{"compound": "monoclinic zirconium oxide", "system": "Nb–H defect pair (Nb_Zr–H_i), charge -1, spin 1/2, about C1 symmetry, nucleus: Nb with 1 H at 1.77 Å and 7 O at 2.08 to 2.34 Å, part of the defect and with the most spin", "method": "r2SCAN on HSE06 geometries", "remark": "not checked against measurements", "quadrupole coupling eQVzz/h of ⁹³Nb [MHz]": -43.0}
{"compound": "rutile stannic oxide", "space_group": "No. 136", "system": "Nb–vacancy defect pair (Nb_Sn–V_Sn), charge -2, spin 1/2, about C1 symmetry, nucleus: Nb with 6 O at 1.80 to 2.17 Å, part of the defect, 5.02 Å from the atom with the most spin", "method": "r2SCAN on HSE06 geometries", "remark": "not checked against measurements", "quadrupole coupling eQVzz/h of ⁹³Nb [MHz]": 60.8}
{"compound": "monoclinic HfO2", "space_group": "P21/c", "system": "Nb on Hf's site next to a vacancy of O, charge +2, spin 1/2, on the O site with 3 Hf at a mean 2.08 Å, about C1 symmetry, nucleus: Nb with 6 O at 1.92 to 2.24 Å, part of the defect and with the most spin", "method": "r2SCAN on HSE06 geometries", "remark": "not checked against measurements", "quadrupole coupling eQVzz/h of ⁹³Nb [MHz]": 77.1}